Calculated properties

crystal  space group  functional  result
Y<sub>3</sub>AgCu<sub>2</sub>Se<sub>6</sub>  P31m  DFT (r2SCAN)  calculated density 5.59 g cm⁻³; energy relative to the most stable decomposition products 25 meV/atom; crystal binding energy relative to isolated atoms 4.60 eV/atom
W<sub>3</sub>ReN<sub>8</sub>  P-6m2  DFT (r2SCAN)  calculated density 12.37 g cm⁻³; crystal binding energy relative to isolated atoms 6.00 eV/atom; density of states at the Fermi level 0.366 per eV per atom